Simulation summary

Formula & Symmetry & Case & Method & Remark & Result & lab value \\
\hline
tetragonal HgPbTe₃Zn & I4mm, tetragonal & - & PBEsol+D3(BJ) & - & DOS within ~0.2 eV of E_F 0.514 states/eV per atom & - \\
hexagonal Al₃Hf₂Ti₂ & P6/mmm, hexagonal & uniaxial [11̄00] strain of +3%, laterally clamped & r2SCAN & - & DOS within ~0.2 eV of E_F 0.439 states/eV per atom; E_strained − E_unstrained 11.45 meV atom⁻¹; tension-positive uniaxial stress 7.005 GPa & - \\
trigonal CNVW & P3m1, trigonal & +0.8% axial strain in the [11̄00] direction & LDA & - & DOS within ~0.2 eV of E_F 0.551 states/eV per atom & - \\
TiVN2 & R-3m & +1.2% uniaxial strain along [11-20] & PBEsol & - & DOS within ~0.2 eV of E_F 0.535 states/eV per atom; Fermi velocity averaged over the Fermi surface 4.725 10⁵ m/s; E_strained − E_unstrained 1.823 meV atom⁻¹; tension-positive uniaxial stress 5.446 GPa & - \\
tetragonal BaGe₃Ni & I4mm, tetragonal & - & PBEsol & - & DOS within ~0.2 eV of E_F 0.352 states/eV per atom & - \\
tetragonal Ga₂STe & P4/mmm, tetragonal & at 3 GPa & LDA & doubtful & DOS within ~0.2 eV of E_F 0.341 states/eV per atom & - \\
tetragonal Co₄NiRuTi₄ & P4/mmm, tetragonal & - & r2SCAN & - & DOS within ~0.2 eV of E_F 0.887 states/eV per atom & - \\
trigonal Al₃Co₂ & P3̄m1, trigonal & at the lattice parameters of Co₂Ga₃ & OFR2 & - & DOS within ~0.2 eV of E_F 0.778 states/eV per atom & - \\
hexagonal Ga₂La & P6/mmm, hexagonal & uniaxial [11̄00] strain of +2%, laterally clamped & HISS & - & DOS within ~0.2 eV of E_F 0.377 states/eV per atom; Fermi velocity averaged over the Fermi surface 6.448 10⁵ m/s; E_strained − E_unstrained 5.252 meV atom⁻¹; tension-positive uniaxial stress 3.463 GPa & - \\
rock-salt thorium mononitride & Fm3̄m, cubic & - & r2SCAN & - & DOS within ~0.2 eV of E_F 0.471 states/eV per atom; Fermi velocity averaged over the Fermi surface 7.362 10⁵ m/s; G_H 91.71 GPa; polycrystalline Young's modulus (Hill) 236.4 GPa; elastic stiffness c11 339.4 GPa; elastic stiffness c12 109.9 GPa & - \\
cubic MgY & Pm3̄m, cubic & at the lattice parameters of MgLa & PBEsol & - & DOS within ~0.2 eV of E_F 1.345 states/eV per atom; Fermi velocity averaged over the Fermi surface 2.906 10⁵ m/s; G_H 18.68 GPa; polycrystalline Young's modulus (Hill) 46.01 GPa; elastic stiffness c11 38.99 GPa; elastic stiffness c12 23.29 GPa & unstrained MgY (Pm-3m): shear modulus 26.8 GPa (Voigt average from measured stiffnesses), C11 53.3 GPa, C12 36.4 GPa \\
tetragonal BaPd₂Sb₂ & I4/mmm, tetragonal & - & HSEsol & - & DOS within ~0.2 eV of E_F 0.361 states/eV per atom & - \\
hexagonal AgAlMg₂ & P6₃/mmc, hexagonal & - & PBEsol & - & DOS within ~0.2 eV of E_F 0.296 states/eV per atom & - \\
rock-salt HfC & Fm-3m & - & r2SCAN & - & DOS within ~0.2 eV of E_F 0.116 states/eV per atom & - \\
rhombohedral Ag₂IrSc₄Zn & R3̄m, rhombohedral & at 12 GPa & OFR2 & - & DOS within ~0.2 eV of E_F 0.641 states/eV per atom & - \\
trigonal Co₂NiSi₅Ti & P3m1, trigonal & +1.6% axial strain in the [112̄0] direction & LDA & - & DOS within ~0.2 eV of E_F 0.408 states/eV per atom; E_strained − E_unstrained 2.085 meV atom⁻¹; tension-positive uniaxial stress 3.438 GPa & - \\
tetragonal Ga₂Mn & P4/mmm, tetragonal & - & SCAN & - & DOS within ~0.2 eV of E_F 0.347 states/eV per atom; Fermi velocity averaged over the Fermi surface 6.357 10⁵ m/s; electron spin polarization in an energy window around E_F 5.89 %; largest atomic spin magnetic moment 2.260 Bohr magnetons & - \\
orthorhombic Ag₅Al₄ & Immm, orthorhombic & -2.4% (010) biaxial strain & LAK & - & DOS within ~0.2 eV of E_F 0.314 states/eV per atom & - \\
hexagonal BaInP & P6₃/mmc, hexagonal & at the lattice parameters of BaAgP & HSE06 & - & DOS within ~0.2 eV of E_F 0.244 states/eV per atom & - \\
Ba5Mg & P4/mmm & - & HSE06 & - & DOS within ~0.2 eV of E_F 1.122 states/eV per atom; G_H 6.63 GPa; polycrystalline Young's modulus (Hill) 16.24 GPa; relative total energy (C2/m phase taken as zero) -21.05 meV atom⁻¹; Poisson's ratio ν_H in the Hill approximation 0.225; aggregate compressional wave velocity V_P 2.381 km s⁻¹ & - \\
rhombohedral Ag₃Cu₃In₂ & R3̄m, rhombohedral & -1.5% (101̄0) biaxial strain & r2SCAN & doubtful: the k-mesh, or the interpolation on it, may be too coarse & DOS within ~0.2 eV of E_F 0.288 states/eV per atom & - \\
rhombohedral H₄PbTi & R3̄m, rhombohedral & - & vdW-DF-cx & - & DOS within ~0.2 eV of E_F 0.307 states/eV per atom & - \\
tetragonal InLi₃ & I4/mmm, tetragonal & - & WC & - & DOS within ~0.2 eV of E_F 0.405 states/eV per atom; Fermi velocity averaged over the Fermi surface 8.348 10⁵ m/s & - \\
tetragonal SiTaV & I4/mmm, tetragonal & - & GAM & - & DOS within ~0.2 eV of E_F 0.827 states/eV per atom & - \\